{"formula": "initially adsorbate-free monoclinic HfO2(001) (restructured, HCl uptake of 2.8 molecules nm⁻²)", "case": "reaction HCl(g) → HCl(surface, split or whole), surface area of 1.05 nm² per cell", "xc": "HSE06//r2SCAN+rVV10", "remark": "not checked against measurements", "coverage-averaged reaction energy, 0 → this coverage [eV]": -1.81, "mean differential reaction energy over the coverage step from 0.9 per nm² to this coverage [eV]": -1.46}
{"formula": "initially bare Cu(110), after adsorbing 8.4 H per nm²", "case": "reaction 1/2 H2(g) → H(surface), 0.72 nm² cell", "xc": "rev-vdW-DF2//r2SCAN+rVV10", "remark": "r2SCAN+rVV10 missed its lab check", "coverage-averaged reaction energy, 0 → this coverage [eV]": -0.16, "mean differential reaction energy over the coverage step from 5.6 per nm² to this coverage [eV]": -0.17}